Crystal  Symmetry  Case  Functional  Remark  ΔH_f [eV per atom]  measured
In10GaSn  C2, #5  -  LDA  doubtful: it includes the strain energy of another functional's geometry  0.07  -
NiFeTiO5  Amm2, #38  -  r2SCAN  doubtful: it includes the strain energy of another functional's geometry  -1.96  -
MoPtTe4  P-6m2, #187  -  r2SCAN  doubtful: it includes the strain energy of another functional's geometry  -0.14  -
ordered HfGe0.5Si0.5O4  I-4, #82  -  SevenNet-l3i5+D3(BJ) (machine-learned potential)  -  -2.94  -
alpha-NaAlO2  R-3m  -  PBEsol  -  -2.59  NaAlO2 (Pna21): formation enthalpy -273 kcal/mol (298 K)
Li2PtH4  I4/mmm, #139  -  PBEsol  -  -0.45  -
InGa3TeSe3  P3m1  -  MACE-MPA-0+D3(BJ) (machine-learned potential)  -  -0.49  -
wurtzite zinc monosulfide  P63mc, #186  wurtzite starting geometry  SevenNet-l3i5+D3(BJ) (machine-learned potential)  -  -0.87  ZnS (zincblende, F-43m): formation enthalpy -206 kJ/mol (298.15 K)